Calculated properties

When rhombohedral ZnInSbPo (R3m) is calculated with r2SCAN+rVV10, the compression modulus is 40 GPa.
When orthorhombic cobalt diselenide (Pnnm) is calculated with r2SCAN+rVV10, the magnetic moment per atom is 0.3 μB/atom.
When BaMgZrTe4 (I-4) is calculated with DD-r2SCANH with spin-orbit coupling, the difference between the lowest direct and fundamental band gaps (E_dir − Eg) in DD-r2SCANH is 0.03 eV.
We ran r2SCAN+rVV10 on monoclinic MnGeS₃ (P2₁/m) and found that its volume is 20 Å^3/atom.